We ran r²SCAN on SrMgAgZn2 (Imm2, orthorhombic) and found that its elastic constant (C44) is 25.0 GPa, its elastic constant (C55) is 25.4 GPa and its elastic constant (C66) is 21.5 GPa.
We ran r²SCAN on HfTi3Sb2 (I4mm, tetragonal) and found that its mean Bader basin volume (Hf) is 17.1 Å³, its mean Bader basin volume (Ti) is 13.4 Å³ and its mean Bader basin volume (Sb) is 29.9 Å³.
We ran r²SCAN on Sr2PdGe (Amm2, orthorhombic) and found that its interband ε2 (3 eV) is 9.5 and its interband ε2 (5 eV) is 4.6.
When Cu3ZnV4O14 (P1, triclinic) is calculated with r²SCAN, the effective density of valence states at 300 K is 3.1e+20 per cm³, the distance to the next valence band of its spin is 0.01 eV and the distance to the valence top of the other spin is 0.04 eV.
When Mg3PdAu2Ga3 (P-62m, hexagonal) is calculated with r²SCAN, the interband ε2 (0.5 eV) is 75, the interband ε2 (0.75 eV) is 39, the interband ε2 (1 eV) is 55, the interband ε2 (1.25 eV) is 38, the interband ε2 (1.5 eV) is 27 and the interband ε2 (2 eV) is 14.
We ran r²SCAN on ScCu9In2 (R-3m, rhombohedral) and found that its width of hyperbolic range is 0.00 eV and its mean interband ε2 from 800 to 2500 nm is 54.
We ran r²SCAN on BaYPd2As2 (P-3m1, trigonal) and found that its field gradient Vzz (As) is -10.8 ×10²¹ V/m², its field gradient's asymmetry (As) is 0.00, its quadrupole coupling size (As) is 81.0 MHz and its highest NQR line (As) is 40.5 MHz.
We ran r²SCAN on Pd3Au2Sn2 (C2/m, monoclinic) and found that its plasma frequency is 5.95 eV, its rms Fermi velocity is 8.20 ×10⁵ m/s, its resistivity times mean free path is 12.4 ×10⁻¹⁶ Ω m², its lowest plasma frequency is 4.79 eV, its highest plasma frequency is 6.88 eV and its resistivity times mean free path along best axis is 9.55 ×10⁻¹⁶ Ω m².
When Rb2SeF6 (P-3m1) is calculated with r²SCAN, the bulk over shear modulus is 1.92, the longitudinal sound speed is 3.44 km/s, the transverse sound speed is 1.91 km/s, the mean sound speed is 2.12 km/s, the Debye temperature is 248 K and the minimum lattice thermal conductivity is 0.62 W/(m K).
We ran r²SCAN on ScNiCuSi2 (I-4m2, tetragonal) and found that its wavelength (dip in reflectance) is 500 nm and its reflectance (dip in reflectance) is 42 %.
We ran r²SCAN on HfNi3Ga2 (P63/mmc) and found that its states at Fermi level with spin-orbit coupling is 0.63 per eV per atom.
We ran r²SCAN+U+rVV10 on KNaWCl6 (P-31c, trigonal) and found that its electron density of states mass is 1.6 m_e, its effective density of conduction states at 300 K is 5.3e+19 per cm³, its distance to the next conduction band of its spin is 0.00 eV, its distance to the conduction bottom of the other spin is 0.99 eV, its hole mass is 4.3 m_e and its hole density of states mass is 4.2 m_e.